Calculated properties

Formula, Symmetry, System, Theory, Remark, Result, measured
ScVZn2, "P4/mmm, no. 123", [100]–[001] shear strain: +2.4%, PBEsol, -, density of states within about 0.2 eV of the Fermi level 0.862 states/eV per atom; mean Fermi velocity 2.025 10⁵ m/s; spin polarisation near the Fermi level -15.04 %; largest spin moment on one atom 1.346 μB; energy relative to the unstrained cell 2.394 meV/atom; shear stress 2.028 GPa, -
FePt2, "P-3m1, no. 164", -, PBE, -, density of states within about 0.2 eV of the Fermi level 0.769 states/eV per atom; mean Fermi velocity 5.014 10⁵ m/s; spin polarisation near the Fermi level -37.12 %; largest spin moment on one atom 3.072 μB, -
hcp Ag, "P6_3/mmc, no. 194", +1.5% (11-20) biaxial strain, rVV10, -, "density of states within about 0.2 eV of the Fermi level 0.292 states/eV per atom; mean Fermi velocity 13.38 10⁵ m/s; mean in-plane stress, positive in tension 1.876 GPa", -
Au5Sn, R32, +1.6% biaxial strain in the (10-10) plane, r²SCAN, -, "density of states within about 0.2 eV of the Fermi level 0.260 states/eV per atom; mean in-plane stress, positive in tension 1.689 GPa", -
CsCl-type ScRu, -, -, PBEsol, -, density of states within about 0.2 eV of the Fermi level 0.902 states/eV per atom; mean Fermi velocity 5.301 10⁵ m/s; melting point 1831 K, melting point = 2473 K (B2)
MoN, F-43m, -, PBEsol, -, density of states within about 0.2 eV of the Fermi level 1.038 states/eV per atom; mean Fermi velocity 3.828 10⁵ m/s; energy relative to the P63mc structure 422.9 meV/atom, -
Au, "Im-3m, no. 229", -, r²SCAN, doubtful, density of states within about 0.2 eV of the Fermi level 0.269 states/eV per atom, -
Hf2Rh, "I4/mcm, no. 140", -, AM05, -, density of states within about 0.2 eV of the Fermi level 1.195 states/eV per atom, -
PbSi3CGe3, "R3m, no. 160", -, GFN1-xTB (tight binding), -, density of states within about 0.2 eV of the Fermi level 0.223 states/eV per atom, -
Fe2CoPd, "P4/mmm, no. 123", -, r²SCAN, -, density of states within about 0.2 eV of the Fermi level 0.398 states/eV per atom; mean Fermi velocity 5.212 10⁵ m/s; spin polarisation near the Fermi level -40.94 %; largest spin moment on one atom 3.178 μB, -
rock-salt ScS, -, -, LDA, -, density of states within about 0.2 eV of the Fermi level 0.479 states/eV per atom; mean Fermi velocity 7.839 10⁵ m/s, -
Sn2RuTaO6, "Fm-3m, no. 225", -, r²SCAN, -, density of states within about 0.2 eV of the Fermi level 0.279 states/eV per atom; spin polarisation near the Fermi level -99.50 %; largest spin moment on one atom 0.802 μB, -
GaBi, Pm-3m, -, PBE, -, density of states within about 0.2 eV of the Fermi level 0.546 states/eV per atom, -
GaSb, "Pm-3m, no. 221", lattice parameters set to InSb values, LDA, -, density of states within about 0.2 eV of the Fermi level 0.592 states/eV per atom, -
AuCu3Sn4, "C2/m, no. 12", -2.25% (001) biaxial strain, PBE, -, "density of states within about 0.2 eV of the Fermi level 0.307 states/eV per atom; energy relative to the unstrained cell 8.985 meV/atom; mean in-plane stress, positive in tension -3.177 GPa", -
TiCr2Ga6, "C222, no. 21", lattice parameters set to TiCr2Si6 values, PBE, -, density of states within about 0.2 eV of the Fermi level 0.725 states/eV per atom, -
WTiO4, "Cmmm, no. 65", -1% axial strain in the [001] direction, PBEsol, -, "density of states within about 0.2 eV of the Fermi level 0.580 states/eV per atom; energy relative to the unstrained cell 1.092 meV/atom; uniaxial stress, positive in tension -3.072 GPa", -
CsCl-type RuSi, "Pm-3m, no. 221", -1% (001) biaxial strain, PBE, -, density of states within about 0.2 eV of the Fermi level 0.115 states/eV per atom, -
half-Heusler MgAuSn, "F-43m, no. 216", at 1.5 GPa, PBE, -, "density of states within about 0.2 eV of the Fermi level 0.344 states/eV per atom; mean Fermi velocity 9.932 10⁵ m/s; Drude plasma energy (mean over directions) 6.490 eV; resistivity times mean free path, ρλ (mean over directions) 12.38 10⁻¹⁶ Ω m²", -
AgCo, R-3m, -, PBEsol, -, density of states within about 0.2 eV of the Fermi level 1.099 states/eV per atom; mean Fermi velocity 3.314 10⁵ m/s; spin polarisation near the Fermi level -73.04 %; largest spin moment on one atom 1.839 μB, -
WCrN, "P4/nmm, no. 129", -, PBE, -, density of states within about 0.2 eV of the Fermi level 0.523 states/eV per atom, -
hexagonal NiSe, -, "ε_biax = +2% in the (0001) plane, all other strains zero", PBEsol, -, "density of states within about 0.2 eV of the Fermi level 0.689 states/eV per atom; energy relative to the unstrained cell 10.70 meV/atom; mean in-plane stress, positive in tension 5.729 GPa", -
Co3Fe, "P-3m1, no. 164", -, PBEsol, -, density of states within about 0.2 eV of the Fermi level 1.119 states/eV per atom; mean Fermi velocity 2.628 10⁵ m/s; spin polarisation near the Fermi level -57.33 %; largest spin moment on one atom 2.305 μB, -
NiAl2In, P2/m, -, PBE, doubtful, density of states within about 0.2 eV of the Fermi level 0.288 states/eV per atom, -